## Fe₇Pd (#47)
MACE-MPA-0 (machine-learned potential) results
E_form: 0.04 eV/atom

## Zr₂Ag₂Mg₃Sn (#69)
r²SCAN+SOC results
remark: doubtful: it includes the strain energy of another functional's geometry
E_form: -0.15 eV/atom